Within DFT (r2SCAN), the (105) surface of Zr9S2 in I41/amd is found to have a surface formation energy of 1.69 J m-2.
Ca3Be4P4F2 in I4/mmm was studied in DFT (r2SCAN), where its magnetization M equals 0.00 Bohr magnetons per atom.
tetragonal SrNa₂TeI₂ in P4/nmm was studied in r²SCAN+rVV10, where its CBM effective mass equals 0.39 m_e.
The point defect Hᵢ in monoclinic BiTl₃I₆ in P2₁/c was studied in the study of a defect (r²SCAN+rVV10, against HSE06's band edges), where its ΔE_form(H_i, q = +1) at the VBM equals 0.39 eV and its ΔH_f of the defect at E_F = E_VBM + E_g/2 in its most favorable growth limit equals 1.87 eV.
Ir6ZnAl5 in P4/mmm was studied in DFT (r2SCAN), where its G-modulus equals 137 GPa and its Young's modulus equals 347 GPa.
Within DFT (r2SCAN), the (001) facet of tetragonal BiTaHf in P4/nmm (slab: large) is found to have a r²SCAN ΔE_ads(H) of -0.52 eV.
Within r²SCAN+U+rVV10, monoclinic Cu₃LuO₆ in C2/m is found to have an E_f of -1.38 eV per atom.
Within r²SCAN+rVV10, hexagonal PdMgLa in P6̄2m is found to have a G-modulus of 22 GPa and a Young's modulus of 59 GPa.
Within r²SCAN+rVV10, orthorhombic MgCs₂Br₄ in Pnma is found to have a magnetization M of 0.00 Bohr magnetons per atom.
The (101̄4) facet of rhombohedral Sn₇Ge₂₄TcTe₃₂ in R3m was studied in r²SCAN+rVV10, where its surface formation energy equals 0.36 J m-2.
Within DFT (r2SCAN), the point defect v(Si)[0] in orthorhombic SiC in Pnnm (at the Si-rich extreme) is found to have an energy of formation of 7.09 eV.
Within G0W0 from HSE06, cubic BeTe in F4̄3m (start: HSE06) is found to have a minimum direct G0W0 band gap (HSE06 starting point) of 5.19 eV and a G0W0 offset of the lowest direct gap above the band gap (HSE06 starting point) of 1.88 eV. In experiments on BeTe (F-43m), the smallest direct gap is 4.2 eV.
Sr3AsI3 in I4132 was studied in DFT (r2SCAN), where its magnetization M equals 0.00 Bohr magnetons per atom.
Within DFT (r2SCAN), hexagonal Al₃BC in P6₃cm is found to have an E_hull (compound itself excluded from the hull) of -77 meV atom⁻¹.
trigonal Na₂Si₂O₃Se₂ in P321 was studied in DFT (r2SCAN), where its magnetization M equals 0.00 Bohr magnetons per atom.
Within hybrid DFT (HSE06), monoclinic W₂Se₃S₄ in C2 is found to have a calculated bandgap energy of 1.95 eV.